Simulation summary

Calculations on a LaBi(100)/HoRh(110) stack with r2SCAN+rVV10 yield an ideal work of separation of 1.70 J/m^2, a shortest interatomic distance across the interface of 2.80 Å and a contact potential difference (CPD) of -0.00949 eV.
Calculations on a ZrNi₃(101̄1)/Mg(101̄0) stack with r2SCAN+rVV10 yield an ideal work of separation of 3.38 J/m^2, a shortest interatomic distance across the interface of 2.44 Å and a contact potential difference (CPD) of 1.04 eV.
Calculations on Pnma TiSi(001) on Fm-3m Rh(100) with r2SCAN+rVV10 yield an ideal work of separation of 4.65 J/m^2, a shortest interatomic distance across the interface of 2.26 Å and a contact potential difference (CPD) of -1.20 eV.
Calculations on Pm-3m Rb3AuO(110) on F-43m GaN(110) with r2SCAN+rVV10 yield an ideal work of separation of 1.22 J/m^2, a shortest interatomic distance across the interface of 1.86 Å and an interface dipole Δ of -4.18 eV.
Calculations on Fm-3m Al(110) on P21/c Pt5Se4(001) with r2SCAN+rVV10 yield an ideal work of separation of 1.68 J/m^2, a shortest interatomic distance across the interface of 2.37 Å and a contact potential difference (CPD) of -1.16 eV.
Calculations on an In(101)/Mo₃B₂(100) stack with r2SCAN+rVV10 yield an ideal work of separation of 3.21 J/m^2, a shortest interatomic distance across the interface of 2.59 Å and a contact potential difference (CPD) of 0.163 eV.
Calculations on an Au(110)/Pr₂O₂Te(103) stack with r2SCAN+rVV10 (remark: this method failed a lab check: work of separation) yield an ideal work of separation of 1.26 J/m^2.
Calculations on Fd-3m ZrW2(100) on Pnma Ir3Si4(100) with r2SCAN+rVV10 yield an ideal work of separation of 4.84 J/m^2, a shortest interatomic distance across the interface of 2.40 Å and a contact potential difference (CPD) of -0.352 eV.
Calculations on a HfS₂(0001)/GaGeTe(0001) stack with r2SCAN+rVV10 yield an ideal work of separation of 0.246 J/m^2, a shortest interatomic distance across the interface of 3.63 Å and an interface dipole Δ of 0.711 eV.
With r2SCAN+rVV10, we obtain for an AlTi₄N₃(0001)/NdAlO₃(101̄1) stack (remark: this method failed a lab check: work of separation) an ideal work of separation of 1.95 J/m^2.
With r2SCAN+rVV10, we obtain for P63/mmc V2AlC(0001) on Fd-3m Mg2GeO4(111) (remark: this method failed a lab check: work of separation) an ideal work of separation of 3.95 J/m^2.
With r2SCAN+rVV10, we obtain for Pnma NiSi(111) on Fm-3m NdSe(100) an ideal work of separation of 2.06 J/m^2, a shortest interatomic distance across the interface of 2.39 Å and a contact potential difference (CPD) of 2.02 eV.
With r2SCAN+rVV10, we obtain for Cu(111) on Nb2O5(111) (B-type pentoxide structure) (remark: this method failed a lab check: a work of adhesion's change between two substrates) an ideal work of separation of 0.900 J/m^2, an effective work of adhesion min(W_sep, 2γ_metal) of 0.899 J/m^2 and a contact angle of 121 deg.
With r2SCAN+rVV10, we obtain for P63/m AcBr3(10-10) on P6322 BaAl2O4(0001) an ideal work of separation of 0.675 J/m^2, a shortest interatomic distance across the interface of 2.30 Å and an interface dipole Δ of 2.55 eV.
Calculations on P63/mmc Ti(10-10) on Fm-3m BaS(100) with r2SCAN+rVV10 (remark: this method failed a lab check: work of separation) yield an ideal work of separation of 1.62 J/m^2.
With r2SCAN+rVV10, we obtain for a Gd₃BiO₃(100)/BaSnO₃(110) stack an ideal work of separation of 2.14 J/m^2, a shortest interatomic distance across the interface of 2.14 Å and an interface dipole Δ of -1.15 eV.
Calculations on a RbHoSe₂(101̄1)/Si(100) stack, lattice match 2 with r2SCAN+rVV10 yield an ideal work of separation of 0.898 J/m^2, a shortest interatomic distance across the interface of 2.36 Å and an interface dipole Δ of -1.97 eV.
With r2SCAN+rVV10, we obtain for a FeRh(111)/Al(111) stack an ideal work of separation of 4.38 J/m^2, a shortest interatomic distance across the interface of 2.39 Å and a contact potential difference (CPD) of 0.591 eV.
Calculations on an AlInN₂(100) [wurtzite (11-20)]/AgCl(110) stack, lattice match 3 with r2SCAN+rVV10 yield an ideal work of separation of 1.50 J/m^2, a shortest interatomic distance across the interface of 2.20 Å and an interface dipole Δ of 0.834 eV.
Calculations on P63/mmc ZrNi3(10-10) on Fm-3m TiN(100) with r2SCAN+rVV10 yield an ideal work of separation of 2.57 J/m^2, a shortest interatomic distance across the interface of 1.91 Å and a contact potential difference (CPD) of 2.07 eV.
Calculations on P-1 CaGe2O5(010) on I-42d CuGaSe2(101) with r2SCAN+rVV10 yield an ideal work of separation of 0.585 J/m^2, a shortest interatomic distance across the interface of 1.89 Å and an interface dipole Δ of -0.850 eV.
With r2SCAN+rVV10, we obtain for a Pt(111)/CoGe(100) stack an ideal work of separation of 3.67 J/m^2, a shortest interatomic distance across the interface of 2.42 Å and a contact potential difference (CPD) of 1.09 eV.
With r2SCAN+rVV10, we obtain for a NdB₆(111)/NdSe(100) stack an ideal work of separation of 1.18 J/m^2, a shortest interatomic distance across the interface of 2.60 Å and a contact potential difference (CPD) of 1.70 eV.
Calculations on a Co₂Al₉(001)/Ru(101̄0) stack, lattice match 2 with r2SCAN+rVV10 yield an ideal work of separation of 4.67 J/m^2, a shortest interatomic distance across the interface of 2.37 Å and a contact potential difference (CPD) of -0.721 eV.
With r2SCAN+rVV10, we obtain for an AuSn₄(001)/body-centered cubic W(110) stack, lattice match 3 an ideal work of separation of 2.72 J/m^2, a shortest interatomic distance across the interface of 2.69 Å and a contact potential difference (CPD) of -0.708 eV.
Calculations on a Sc₂S₃(001)/Cu₂HgSiTe₄(001) stack with r2SCAN+rVV10 yield an ideal work of separation of 0.508 J/m^2, a shortest interatomic distance across the interface of 2.22 Å and an interface dipole Δ of 0.178 eV.
With r2SCAN+rVV10, we obtain for a TaVO₅(101)/SnO₂(101) stack, lattice match 2 an ideal work of separation of 1.42 J/m^2, a shortest interatomic distance across the interface of 1.77 Å and an interface dipole Δ of 0.208 eV.
With r2SCAN+rVV10, we obtain for a PbZrO₃(100)/LiC(101) stack an ideal work of separation of 0.604 J/m^2, a shortest interatomic distance across the interface of 1.83 Å and an interface dipole Δ of 0.562 eV.
Calculations on Pnma TcP3(100) on P21/m Zn3Mo2O9(001) with r2SCAN+rVV10 yield an ideal work of separation of 0.997 J/m^2, a shortest interatomic distance across the interface of 2.26 Å and an interface dipole Δ of 0.0319 eV.
Calculations on an AgBr(100)/cubic GeTe(100) stack with r2SCAN+rVV10 yield an ideal work of separation of 0.727 J/m^2, a shortest interatomic distance across the interface of 2.84 Å and an interface dipole Δ of 0.700 eV.
With r2SCAN+rVV10, we obtain for a Na(100)/NbB(010) stack an ideal work of separation of 1.21 J/m^2, a shortest interatomic distance across the interface of 3.21 Å and a contact potential difference (CPD) of -1.45 eV.
With r2SCAN+rVV10, we obtain for P4/mmm TaRu(101) on P-43m Cu3TaS4(110) (remark: this method failed a lab check: work of separation) an ideal work of separation of 2.29 J/m^2.